Computed values

Calculations on ZrMoTeO8 (space group P3m1) with PBE+D3(BJ) (remark: doubtful) yield a calculated bandgap energy of 3.09 eV.

Calculations on ordered Mg3Sb1.5As0.5 (space group R-3m) with PBEsol yield a calculated bandgap energy of 0.16 eV.